Calculated properties

ordered Rb0.75K0.25H [Pm-3m], neutral V_{H} (next to 6 Rb), 32-atom cell by r2SCAN → average outward displacement of the defect's nearest neighbors 0.092 angstrom, maximum host-atom displacement 0.092 angstrom
Cu4PdNb [F-43m], neutral V_{Cu}, 24-atom cell by r2SCAN → average outward displacement of the defect's nearest neighbors -0.128 angstrom, maximum host-atom displacement 0.151 angstrom
Pd6Ba2SiP [R-3m], neutral V_{Ba}, 30-atom cell by r2SCAN → average outward displacement of the defect's nearest neighbors -0.033 angstrom, maximum host-atom displacement 0.156 angstrom
ordered InP0.75As0.25 [P-4m2], neutral V_{As}, 32-atom cell by r2SCAN → average outward displacement of the defect's nearest neighbors -0.228 angstrom, maximum host-atom displacement 0.229 angstrom